We ran r²SCAN on B1 indium mononitride (+0.75% [001] uniaxial strain) and found that its min. optical phonon freq. at Γ (imag. as negative) is 254.9 cm⁻¹.